Relaxed structures from a DFT study of the gas-phase reaction Hf(MeCp)2(CH3)2 + SiF(OH)(OSiH3)2 → Hf(OSiF(OSiH3)2)(MeCp)(CH3)2 + MeCpH; second reactant: a molecular model of a silanol beside a fluoride, surface modeled: silica, MeCpH: 1-methylcyclopentadiene

They can include metastable forms and fragments. Learned potentials proposed many of the starting structures.

A free molecule (8 C, 1 F, 19 H, 1 Hf, 3 O and 3 Si atoms, singlet), relaxed in ωB97X-D3(BJ):
35
pbc="F F F"
Hf -0.265 -0.93 0.265
C -1.198 -1.085 2.281
H -0.402 -0.927 3.034
H -1.985 -0.337 2.48
H -1.636 -2.081 2.472
C 1.262 -2.552 0.309
H 1.835 -2.692 -0.623
H 0.795 -3.524 0.552
H 1.991 -2.332 1.112
C -2.878 1.167 -0.611
H -2.188 2.007 -0.774
H -3.172 1.157 0.449
H -3.786 1.357 -1.206
C -2.247 -0.138 -1.015
C -1.197 -0.31 -1.955
H -0.704 0.495 -2.502
C -0.889 -1.695 -2.037
H -0.112 -2.144 -2.656
C -1.75 -2.385 -1.151
H -1.75 -3.46 -0.968
C -2.586 -1.428 -0.519
H -3.353 -1.637 0.226
O 0.747 0.761 0.347
Si 1.343 2.124 -0.254
F 0.238 2.829 -1.166
O 2.62 1.818 -1.203
Si 3.235 0.392 -1.746
H 3.882 -0.352 -0.636
H 4.225 0.691 -2.806
H 2.141 -0.445 -2.31
O 1.742 3.156 0.921
Si 1.551 3.125 2.557
H 2.344 2.015 3.143
H 2.03 4.421 3.091
H 0.118 2.937 2.901

The reactants' complex (14 C, 1 F, 27 H, 1 Hf, 3 O and 3 Si atoms, singlet), relaxed in ωB97X-D3(BJ):
49
pbc="F F F"
Hf 0.938 -1.442 -0.104
C -0.01 -3.312 0.721
H -1.038 -3.505 0.368
H 0.599 -4.181 0.412
H -0.037 -3.309 1.824
C 2.987 -1.811 0.763
H 3.449 -2.719 0.339
H 3.705 -0.984 0.626
H 2.892 -1.972 1.852
C -2.319 -0.971 1.302
H -2.792 -1.144 0.323
H -2.234 -1.937 1.817
H -2.988 -0.326 1.893
C -0.975 -0.318 1.149
C 0.11 -0.404 2.067
H 0.124 -1.015 2.97
C 1.169 0.412 1.598
H 2.136 0.546 2.079
C 0.76 0.99 0.371
H 1.353 1.662 -0.247
C -0.567 0.547 0.103
H -1.174 0.831 -0.755
C 3.645 -0.787 -2.337
H 3.71 0.231 -1.924
H 4.335 -1.429 -1.773
H 3.994 -0.747 -3.382
C 2.24 -1.316 -2.278
C 1.853 -2.673 -2.107
H 2.535 -3.505 -1.931
C 0.443 -2.757 -2.188
H -0.152 -3.664 -2.089
C -0.06 -1.448 -2.38
H -1.11 -1.171 -2.478
C 1.051 -0.561 -2.442
H 1.003 0.516 -2.599
O -1.022 2.69 2.736
H -0.575 1.865 2.508
Si -2.144 3.279 1.734
F -2.722 4.563 2.467
O -3.36 2.245 1.467
Si -4.368 1.915 0.212
H -5.351 0.907 0.674
H -5.069 3.146 -0.229
H -3.601 1.358 -0.933
O -1.575 3.742 0.29
Si -0.245 4.357 -0.445
H 0.068 3.513 -1.628
H 0.915 4.356 0.48
H -0.529 5.74 -0.897
